Computed values

Cd4Mg2PdPt (Pmm2, No. 25)
functional: r²SCAN
DOS near E_F (about ±0.4 eV): 0.353 states/eV per atom

NbWSi4 (Cmmm), neutral Si vacancy (next to 3 Nb, 5 Si and 2 W), 36-atom cell
functional: r²SCAN
DOS near E_F (about ±0.4 eV): 0.325 states/eV per atom

alpha-stannous oxide, with -0.75% equibiaxial strain applied parallel to (001)
functional: LDA
DOS near E_F (about ±0.4 eV): 0.047 states/eV per atom

AuAg9In2 (P4/mmm), Pt substituting for Ag (site 3 of 4), 5.56% Pt
functional: WC
remark: doubtful
DOS near E_F (about ±0.4 eV): 0.277 states/eV per atom

Ti2CN (R-3m)
functional: GGA-PBE
DOS near E_F (about ±0.4 eV): 0.319 states/eV per atom

Nb3CN2 (Amm2)
functional: GGA-PBE
remark: doubtful: the average over energy may be far from the value at the Fermi level itself, and can even change the other way
DOS near E_F (about ±0.4 eV): 0.262 states/eV per atom

C2CuN2S2 (P-1, No. 2), B dopant on a C site (BC), with 12.5% boron
functional: PBE+D3(BJ)
remark: doubtful: the average over energy may be far from the value at the Fermi level itself, and can even change the other way
DOS near E_F (about ±0.4 eV): 0.329 states/eV per atom

Ge2Hf3 (P4/mbm, No. 127), Zr dopant on a Hf site (ZrHf) (4-fold site), with 8.33% zirconium
functional: LDA
DOS near E_F (about ±0.4 eV): 0.647 states/eV per atom

C3Mo2W (P-6m2, No. 187)
functional: LDA
DOS near E_F (about ±0.4 eV): 0.200 states/eV per atom

MgScB4 (Pmmm), Li substituting for Mg, 1 in 4
functional: GGA-PBEsol
DOS near E_F (about ±0.4 eV): 0.192 states/eV per atom

Hf2SeTe3 (P3m1, No. 156), neutral Hf monovacancy (VHf) (next to 6 Te), periodic cell with 24 atoms
functional: LDA
DOS near E_F (about ±0.4 eV): 0.494 states/eV per atom

HgN2Si (R3m, No. 160), Ga dopant on a Si site (GaSi), sublattice concentration 1/7
functional: PBE+D3
remark: doubtful: the average over energy may be far from the value at the Fermi level itself, and can even change the other way
DOS near E_F (about ±0.4 eV): 0.193 states/eV per atom

Hf3Mo2N8W3 (Pm, No. 6)
functional: r²SCAN
DOS near E_F (about ±0.4 eV): 0.278 states/eV per atom
mixing enthalpy with respect to Pmn21 W3MoN4 and Pmn21 Hf3MoN4: -137.0 meV/atom

Ge6HfNi7Zr3 (R-3m, No. 166)
functional: r²SCAN
DOS near E_F (about ±0.4 eV): 0.743 states/eV per atom

AgAuCd4Li2 (R3m, No. 160)
functional: GGA-PBE
DOS near E_F (about ±0.4 eV): 0.311 states/eV per atom

CrSi2-type HfSn2
functional: r²SCAN
DOS near E_F (about ±0.4 eV): 0.382 states/eV per atom